Calculated properties

With HSE, we obtain for the Fe-Ni-Pt compound Fe2Ni3Pt in P4/mmm (remark: doubtful: it relaxed to a cell whose proportions differ from the given one's by over 8%) a formation energy per atom of -0.23 eV/atom.

With r2SCAN-L, we obtain for CuPtCd4 in P4/mmm a calculated bandgap energy of 0.00 eV.

Calculations on the Lu-Ga-Al compound LuGa3Al2 in P-3m1 with r²SCAN (remark: doubtful) yield a Drude plasma energy ħω_p averaged over directions of 4.851 eV, an unscreened plasma energy in the basal plane of 5.310 eV and a product of resistivity and electron mean free path, averaged over directions of 22.27 10⁻¹⁶ Ω m².

Calculations on the Cu-Zn-In compound CuZnIn in F-43m (lattice parameters set to PtZnIn values) with LDA (remark: without LO-TO splitting) yield a highest optical phonon frequency at Γ of 157 cm⁻¹.

With LDA, we obtain for ScSi in Cmcm (on the lattice of YSi) an average DOS within approximately ±0.2 eV of the Fermi level of 0.645 states/eV per atom and a Fermi velocity averaged over the Fermi surface of 3.552 10⁵ m/s.

With r2SCAN+D3(BJ), we obtain for Sr2InO3Cl in P4/nmm an electron effective mass of 0.37 m0.

Calculations on Na2LiAsSe4 in I-4 with AM05 (remark: doubtful) yield a mean electronic dielectric constant ε∞ of 5.654 and an orientationally averaged refractive index in the long-wavelength limit of 2.378.

With PET-OMAD-S (machine-learned potential), we obtain for InGa3Al2Sb6 (indium gallium aluminum antimonide) in Cm a mean atomic volume of 29.7 Å³ per atom.

Calculations on CaAsN in P2_1/m with PET-OMAD-S (machine-learned potential) yield a minimum optical phonon frequency ω_min at the Γ point (imaginary modes negative) of 86.66 cm⁻¹.

Calculations on Be2HgZn3O6 in P3m1 with TM (remark: doubtful: it includes the strain energy of another functional's geometry) yield a formation energy per atom of -1.51 eV/atom.

Calculations on the Co-Rh-Ni-Mg compound Co2RhNi3Mg6 in Immm (+2% equibiaxial strain in (001)) with r2SCAN+SOC yield a mean atomic volume of 14.1 Å³ per atom.

Calculations on ordered ZrNb0.5Ta0.5N2 in Pmm2 with WC yield a calculated bandgap energy of 0.00 eV.